Computed values

- NiZnAl4 intermetallic (space group I41/amd), (110) surface plane, slab thickness = 10.2 Å: BEEF-vdW (remark: doubtful: it includes the strain energy of another functional's geometry) γ_surf 1.31 J m⁻²